Computed values

## tetragonal Pd<sub>2</sub>Au<sub>2</sub>Al (I4/mmm)
BEEF-vdW results
average DOS within approximately ±0.2 eV of the Fermi level: 0.305 states/eV per atom